Simulation summary

Q: What does HSE06 give for a Ti_i center in cubic boron arsenide (charge state +1, 3 unpaired electrons)?
A: The Ti self-force constant (same in all directions) is 23.3 eV/Å².